DFT results

| Crystal | Space group | Functional | Remark | Highest zone-center phonon frequency [cm⁻¹] |
|---|---|---|---|---|
| GePtO4 | I41md | SevenNet-l3i5 (machine-learned potential) | without LO-TO splitting | 747 |